Within r2SCAN, orthorhombic Li2O2 (Pnma, No. 62) is found to have an electronic dielectric constant of 2.74, an ionic dielectric constant ε_ion of 5.73, a real part of the refractive index of 1.65, a n_max − n_min of 0.308, a sub-gap reflectivity R of 0.061 and an αe of 2.82 Å³ per formula unit.
tetragonal Bi2NdO4I (P4/mmm, No. 123) was studied in r2SCAN, where its αe equals 1.30, its stabilisation energy of the electron polaron equals 52 meV, its conduction-band polaron mass equals 0.30 mₑ and its mean polar LO phonon energy equals 40 meV.
MgPdAgIn (F-43m) was studied in r2SCAN, where its phonon energy at which the cumulative resistivity at 77 K reaches 50% of its total equals 8.4 meV.
orthorhombic Te2SO7 (Pmn2_1, No. 31) was studied in r2SCAN, where its temperature derivative of the conduction band minimum energy at 300 K without thermal expansion equals -0.94 meV/K, its conduction band edge shift due to zero-point motion in a fixed cell equals -326 meV and its fixed-lattice ΔE_CBM(300 K) equals -519 meV.